Computed values

At the r²SCAN+rVV10 level, an F atom (bonded to Ta; F-Ta 1.88 Å) of intact adsorbed TaF5 on pristine RuAl(110) (coverage 1.00 per nm²) shows a height above the adsorbate-free surface's top heavy atom of 4.1 Å.
At the r²SCAN level, the deformation-type intrinsic stacking fault (I2) on (0001) in Ru (#194) (under 3% compressive strain along the plane's normal, counting the work against that constant stress) (remark: rough) shows an expansion normal to the fault of 0.07 Å.